Calculated properties

Pd5PtB4 (C2); r²SCAN+rVV10 (remark: doubtful: it includes the strain energy of another functional's geometry); E_form: -0.18 eV atom⁻¹
La3Bi7 (Cmmm); DFT (PBEsol); E_form: -0.69 eV atom⁻¹
ordered WSe1.5Te0.5 (Pm); DFT-LDA (remark: doubtful: it includes the strain energy of another functional's geometry); E_form: -0.34 eV atom⁻¹
Ti3Al7 (C2/m); hybrid DFT (HSE06) (remark: doubtful: it includes the strain energy of another functional's geometry); E_form: -0.46 eV atom⁻¹
RuNi4Al5 (P4/m); hybrid DFT (HSE06) (remark: doubtful: it includes the strain energy of another functional's geometry); E_form: -0.76 eV atom⁻¹
Y3Sc3C2 (C2); r²SCAN+SOC; E_form: -0.33 eV atom⁻¹
CaMgP2TeSe5 (P1); rev-vdW-DF2; E_form: -0.68 eV atom⁻¹
Cu2ZnSiSe2Te2 (Fmm2); hybrid DFT (HSE06); E_form: -0.41 eV atom⁻¹
Zr8Cu2GaPd (P422); SG4; E_form: -0.30 eV atom⁻¹
KInCl3 (R3); DFT (r2SCAN); E_form: -1.66 eV atom⁻¹
B3N2P (I-4m2); hybrid DFT (HSE06) (remark: doubtful: it includes the strain energy of another functional's geometry); E_form: -0.53 eV atom⁻¹
La6AlTe2 (P-62m); DFT (r2SCAN); E_form: -0.88 eV atom⁻¹